DFT results

[HSE06] N on O's site near the interface of amorphous SiO2 on amorphous InGaZnO4, 5.5 Å into the amorphous SiO2 from interface 1, at a site bonded to 2 Si (remark: one site in one model; a metastable level; not converged with the cell's size; this method missed its lab check): transition level above valence band of amorphous InGaZnO4 (+2/+1) = 1.59 eV, transition level below conduction band of amorphous InGaZnO4 (+2/+1) = 1.03 eV, transition level above valence band of amorphous SiO2 (+2/+1) = 2.34 eV, transition level below conduction band of amorphous SiO2 (+2/+1) = 5.13 eV
[HISS] oxygen interstitial close to the amorphous Al2O3/amorphous InGaZnO4 interface, distance to interface 1 = 4.4 Å, in a-InGaZnO4, CN(O) = 2 at q = +2, CN(Ga) = 2 and CN(Zn) = 1 at q = -2 (remark: one site in one model; includes a wider rearrangement of the stack; the defect moves or rebonds away from this site; not converged with the cell's size; the same calculation in HSE06 missed its lab check): transition level above valence band of amorphous InGaZnO4 (0/-2) = 2.17 eV